When rhombohedral In1 Se2 Y1 (R3m, No. 160) is calculated with HSE06, the calculated bandgap energy is 1.13 eV.